Rb2BaAs2O6 [C2/m] by r2SCAN -> m*_h,∥c 0.94 m_0, hole effective mass along the b axis 1.6 m_0, hole effective mass along a* 20 m_0
PbVTeO6 [P-31c] by r2SCAN -> basal-plane hole effective mass 5.4 m_0
layered perovskite K2La2Ti3O10 by r2SCAN -> basal-plane hole effective mass 2.2 m_0
PdP3O9 [Cc] by r2SCAN -> effective hole mass 3° away from the [10−1] direction 2.7 m_0, hole effective mass along the b axis 7.3 m_0, effective hole mass 21° away from the [101] direction 16 m_0
LiTa3Ir4Sb4 [I-42m] by r2SCAN -> basal-plane hole effective mass 0.88 m_0, m*_h,∥c 1.3 m_0
BaCaCo2Fe2O7 [P1] by r2SCAN+U -> hole eff. mass (a direction) 5.2 m_0
YbP5O14 [C2/c] by r2SCAN -> m*_h,∥c 32 m_0
Hf3TiO8 [I-42m] by r2SCAN -> basal-plane hole effective mass 2.0 m_0, m*_h,∥c 2.5 m_0
RaB2H6 [R3m] by r2SCAN+rVV10 -> basal-plane hole effective mass 5.8 m_0, m*_h,∥c 0.58 m_0
RbNbF5 [C2/c] by r2SCAN -> m*_h,∥c 1.5 m_0
CsSnI2Br perovskite [P4/mmm] by r2SCAN+rVV10 -> basal-plane hole effective mass 0.033 m_0, m*_h,∥c 0.070 m_0
CaMn(SO4)2 [P-3m1] by r2SCAN+U -> basal-plane hole effective mass 4.4 m_0, m*_h,∥c 27 m_0
LaCrIrO6 [P-31c] by r2SCAN+U -> basal-plane hole effective mass 1.5 m_0, m*_h,∥c 5.6 m_0
C6H22CuN4O8 [P-1] by r2SCAN+rVV10 -> hole eff. mass (19° from c) 19 m_0
Tl3Ca2NpSe6 [C2/m] by r2SCAN+rVV10 -> effective mass of holes at 6° to the ab-plane normal 0.37 m_0, effective mass of holes at 6° to the a-axis 0.89 m_0, hole effective mass along the b axis 1.2 m_0
Fe2Si2O7 [P2_1/c] by r2SCAN+U -> effective mass of holes at 7° to the a-axis 8.8 m_0, hole effective mass along the b axis 28 m_0, effective mass of holes at 7° to the ab-plane normal 30 m_0
trirubidium hydrogen diselenate [C2/m] by r2SCAN -> hole eff. mass (a direction) 5.5 m_0, hole effective mass along the b axis 6.2 m_0, effective mass of holes along c* 35 m_0
RbK2GeSe3 [C2/m] by r2SCAN+rVV10 -> effective mass of holes at 6° to the ab-plane normal 0.81 m_0, hole effective mass along the b axis 1.6 m_0, effective mass of holes at 6° to the a-axis 5.3 m_0
NiCoCl4 [P2/m] by r2SCAN+U+rVV10 -> hole effective mass along the b axis 1.7 m_0, hole eff. mass (a direction) 2.2 m_0
Sm2As4O9 [P-1] by r2SCAN -> effective mass of holes at 9° to the ab-plane normal 0.95 m_0, hole effective mass m_h* at 10° from [010] 4.4 m_0, m_h* (20° from a*) 5.8 m_0
CuSbS3 [R-3] by r2SCAN+rVV10 -> basal-plane hole effective mass 0.53 m_0, m*_h,∥c 25 m_0
Rb2Y2NpSe6 [C2/m] by r2SCAN+rVV10 -> hole effective mass along the b axis 2.5 m_0, hole eff. mass (a direction) 6.5 m_0
strontium indium sulfide [Cccm] by r2SCAN+rVV10 -> hole effective mass along the b axis 0.69 m_0, m*_h,∥c 1.4 m_0, hole eff. mass (a direction) 1.6 m_0
TlGeIrO6 [P-31c] by r2SCAN -> basal-plane hole effective mass 0.66 m_0, m*_h,∥c 10 m_0